[OFR2] Mn5Si3-type Y5Si3: DOS near EF (about ±0.4 eV) = 0.615 states/eV per atom
[DFT (r2SCAN)] Zr2BTe (space group P6_3/mmc, no. 194), neutral B vacancy, 32-atom host supercell: mean radial displacement of the defect's first coordination shell (positive outward) = 0.076 Å, maximum change in position of a host atom = 0.088 Å
[DFT (r2SCAN)] Hf3NbC2Si2 (space group P3m1, no. 156), (11-20)-oriented surface, 6.4 Å thin film: E_vac − EF = 3.35 eV
[hybrid DFT (HSE06)] LaAg3Al (space group I4mm, no. 107): DOS near EF (about ±0.4 eV) = 0.599 states/eV per atom
[DFT (PBEsol)] CrGa2Sb2 (space group Ibam, no. 72), (010)-oriented surface, 11.7 Å thin film: DOS near EF (about ±0.2 eV) = 0.142 states/eV per atom, highest spin magnetic moment among all atomic sites = 1.977 μ_B
[hybrid DFT (HSE06)] AcLaS4, (010)-cut slab, ~8 Å thick, indexed on the ordered crystal's axes, outermost Ac replaced by Lu: IP = 5.23 eV
[DFT (PBEsol)] Cd2HgS3 (space group P3m1, no. 156), (11-20)-oriented surface, 4.1 Å thin film: EA = 4.04 eV
[DFT (r2SCAN)] ordered In0.375Ga0.125Al0.5P (space group P3m1, no. 156), neutral P vacancy (site 3 of 8), 48-atom host supercell: mean radial displacement of the defect's first coordination shell (positive outward) = -0.276 Å, maximum change in position of a host atom = 0.391 Å
[SOGGA] Rh2Ni3 (space group Immm, no. 71), (001)-oriented surface, 19.2 Å thin film: total magnetic moment per atom = 0.70 Bohr magnetons per atom
[DFT (PBEsol)] ordered Ta1.5Nb0.5O5 (space group Pm, no. 6): calculated bandgap = 2.79 eV
[hybrid DFT (HSE06)] Cd5HgSe5Te (space group Cm, no. 8), neutral Se vacancy (site 5 of 5), 36-atom host supercell: calculated largest spacing between adjacent energy levels near the Fermi level = 1.573 eV, calculated energy of the lowest unoccupied state relative to the highest occupied state = 1.573 eV
[r2SCAN+D3(BJ)] AgZn2InS4 (space group I-42m), Sb substituting for Zn, 1 in 10: calculated largest spacing between adjacent energy levels near the Fermi level = 1.107 eV, calculated energy of the lowest unoccupied state relative to the highest occupied state = 0.407 eV [expt.: undoped Ag0.5In0.5ZnS2 (alloy): optical gap = 1.95 eV (solid solution of ZnS and AgInS2)]
[DFT (PBEsol)] ScTlGeCl6 (space group P312, no. 149): C13 = 13.68 GPa, C33 = 16.30 GPa, C44 = 8.05 GPa, Poisson's ratio νH in the Hill approximation = 0.353, longitudinal sound velocity vl (polycrystalline) = 2.819 km/s, polycrystalline transverse sound velocity = 1.344 km/s
[MACE-MPA-0 (machine-learned potential)] ScZrIn (space group I4mm, no. 107) (remark: doubtful: it relaxed to a cell whose proportions differ from the given one's by over 8%): C44 = 70.89 GPa, Poisson's ratio νH in the Hill approximation = 0.283, longitudinal sound velocity vl (polycrystalline) = 4.638 km/s, polycrystalline transverse sound velocity = 2.551 km/s, θD from the mean sound velocity = 298.8 K
[DFT-LDA] SnTeS4 (space group P2/m), sheet, 4 layers: calculated bandgap = 0.62 eV
[PBEsol+D3(BJ)] ordered In0.25Ga0.75P0.75As0.25 (space group Amm2, no. 38), Sn substitutional on Ga (next to 1 As and 3 P), 1-in-12 replacement (remark: doubtful: it includes the strain energy of another functional's geometry): substitution energy E_sub = 1.37 eV